Formula & System & Functional & off-centre shift of arsenic relative to the lattice site [Å] \\
\hline
wurtzite BeO & arsenic-on-oxygen substitution (As$_\text{O}$), neutral charge state with 1 unpaired electron & DFT (r2SCAN) & 0.07 \\